DFT results

Formula; Space group; System; Theory; Remark; Heat of formation [eV atom⁻¹]
SnGeSe4; -; two-dimensional structure; PBE; -; -0.22
Cd6Sn2Se7Te; Pm; -; r²SCAN; doubtful: it includes the strain energy of another functional's geometry; -0.56
CdHgSSe; R3m; -; PBEsol; doubtful: it includes the strain energy of another functional's geometry; -0.38
MgCd3Te4; Cc; -; PET-OMat-S (machine-learned potential); -; -0.57